## Mn<sub>2</sub>Fe<sub>2</sub>B in Pbcm
r2SCAN results
density: 6.94 g/cm³
cohesive energy: 4.45 eV/atom
states at Fermi level: 0.667 per eV per atom

## FeCo<sub>4</sub> in Pnma
PBE results
density: 8.77 g/cm³
energy above competing phases: 60 meV/atom
cohesive energy: 4.97 eV/atom
states at Fermi level: 1.06 per eV per atom

## InO(OH) in P2<sub>1</sub>3
r²SCAN+rVV10 results
density: 6.50 g/cm³
energy above competing phases: 29 meV/atom
cohesive energy: 4.27 eV/atom
observed: InO(OH) (Pmn21): density = 6.25 g/cm³ (X-ray density)

## Sc<sub>3</sub>Te in Pm-3m
PBE results
density: 4.80 g/cm³
energy above competing phases: 216 meV/atom
cohesive energy: 4.10 eV/atom
states at Fermi level: 1.08 per eV per atom

## CoTiF<sub>6</sub> in R-3
r²SCAN+U results
density: 3.50 g/cm³
energy above competing phases: -47 meV/atom

## Ti<sub>2</sub>AsO in P6<sub>3</sub>/mmc
PBE results
density: 5.89 g/cm³
energy above competing phases: 197 meV/atom
cohesive energy: 5.71 eV/atom
states at Fermi level: 0.55 per eV per atom

## LuBO<sub>3</sub> in Pnma
PBE results
density: 6.57 g/cm³
energy above competing phases: 20 meV/atom
cohesive energy: 6.99 eV/atom
observed: LuBO3 (phase not stated): density = 6.9 g/cm³

## RbCaFe<sub>4</sub>As<sub>4</sub> in P4/mmm
r2SCAN results
density: 5.23 g/cm³
energy above competing phases: 6 meV/atom
cohesive energy: 3.76 eV/atom
states at Fermi level: 0.56 per eV per atom

## MgWF<sub>6</sub> in R-3
r²SCAN+U results
density: 5.00 g/cm³
energy above competing phases: -46 meV/atom

## Ra<sub>3</sub>CoO<sub>4</sub> in C2/c
r²SCAN+U results
density: 8.18 g/cm³

## Li2CuScO4 in I-4m2
r2SCAN results
density: 4.22 g/cm³
cohesive energy: 5.03 eV/atom

## La<sub>2</sub>YWN<sub>5</sub> in Fmmm
r²SCAN+rVV10 results
density: 7.68 g/cm³
energy above competing phases: 69 meV/atom
cohesive energy: 6.53 eV/atom